model 3 of an O vacancy near the interface of SiO₂ on polar 4H-SiC faces, C-face (000-1) 4H-SiC/a-SiO₂ interface 2, site 2.3 Å into the SiO₂, bonded to 2 Si by HSE06 (remark: one site in one model) -> net spin moment (charge state +1) 1 μB, shortest distance across the vacancy, Si-Si (charge state +1) 3.80 Å, largest Hirshfeld spin of one atom, on Si (charge state +1) 0.65 μB